First-principles data

According to HSE06, a copper atom occupying a tin lattice site in NaCl-type tin monoselenide (1 in 16) (remark: doubtful: the cells may differ in a second way, such as a distortion that only some of them made, so their differences needn't come from the stated change) has a substitution energy of 0.33 eV.
At the LDA level, a (100)-cut slab of Sc₂Ni₂In (about 7 Å thick (on the ordered crystal's own axes), with Pd for the outermost Ni) shows a work function of 3.76 eV.
At the HISS level, TiBi₄ [C2/c] shows a density of states within about 0.4 eV of the Fermi level of 0.465 states/eV per atom.
According to optPBE-vdW, Ti3Cu3O [Fd-3m] has a density of states within about 0.4 eV of the Fermi level of 0.926 states/eV per atom.
At the PET-OMat-S (machine-learned potential) level, Nb₄PdPt₃Ge₄ [Pm] shows a transverse speed of sound in a polycrystal of 2.421 km/s and an elastic Debye temperature of 319.6 K.
At the PBEsol level, a sulfur atom occupying a carbon lattice site (site 3 of 3) in TaNb₅C₆ [R32] (1 in 12) shows a density of states within about 0.4 eV of the Fermi level of 0.465 states/eV per atom.
At the r2SCAN+D3(BJ) level, a selenium atom occupying an iodine lattice site (site 3 of 6) in magnesium iodide [P3m1] (1 in 24) shows a net spin moment of the cell of 1 μB and a largest spin moment on one atom of 0.549 μB.
According to PBEsol, a neutral Al-on-Ga antisite in SrGa2Al6 [P4/mmm] (36-atom cell) has a density of states within about 0.4 eV of the Fermi level of 0.414 states/eV per atom.
According to PBEsol, Ni substituting for Ru in RuCuAl3 [I4mm] (1 in 5) has a lattice constant a of 3.101 Å, a lattice constant c of 14.01 Å, a mean distance from the doped site to its 14 nearest neighbours of 2.754 Å and a change in volume per atom of -0.327 %.
At the r2SCAN level, a molybdenum atom occupying an iron lattice site (next to 4 Fe and 8 Ni) in Fe₃Ni₅ [Cmmm] (1 in 12) (remark: doubtful) shows a substitution energy of 1.04 eV.
At the LDA level, a neutral niobium vacancy defect (site 1 of 2) in Nb₄AlC₂As [P6̄m2] (32-atom cell, from the pure elements) (remark: doubtful: it includes the strain energy of another functional's geometry) shows a formation energy of 3.68 eV.
At the PET-MAD-S 1.6 (machine-learned potential) level, Ir5Rh4 [I4/mmm] (remark: without LO-TO splitting) shows a highest zone-center phonon frequency of 210 cm-1.
According to PBEsol, Ni₂AgSn [Ama2] has a density of states within about 0.2 eV of the Fermi level of 0.647 states/eV per atom, a shear modulus (Hill average) of 42.30 GPa, a Young's modulus (Hill average) of 116.2 GPa, a Poisson's ratio (Hill average) of 0.374, a longitudinal speed of sound in a polycrystal of 4.579 km/s and a transverse speed of sound in a polycrystal of 2.056 km/s.
At the r2SCAN level, the (110) surface of V3Ru2 [P4/mmm] (6.3 Å film) (remark: doubtful) shows a density of states within about 0.2 eV of the Fermi level of 1.024 states/eV per atom.
At the r2SCAN+D4 level, a neutral phosphorus-on-silver antisite defect in a sheet of Ag₂CdP₂S₆ (33-atom cell) (remark: doubtful) shows an electron affinity of 4.06 eV.
According to MACE-MPA-0 (machine-learned potential), Mg6Ir4ZnCdSi4 [Cm] has a shear modulus (Hill average) of 60.09 GPa, a Young's modulus (Hill average) of 155.3 GPa, a highest zone-centre vibration of the computed cell of 348.0 cm⁻¹, an energy of mixing from Mg3Ir2ZnSi2 and Mg3Ir2CdSi2 in the P3m1 structure of 2.364 meV/atom, a Poisson's ratio (Hill average) of 0.292 and a longitudinal speed of sound in a polycrystal of 5.213 km/s.